| Crystal | Symmetry | Case | Method | Result |
|---|---|---|---|---|
| Mn2CoZn intermetallic | No. 99 | (100) biaxial strain, ε = -0.75% | rev-vdW-DF2 | calculated band-gap energy 0.00 eV |
| anticotunnite Li2O | - | - | HSE06 | calculated direct band gap 7.542 eV |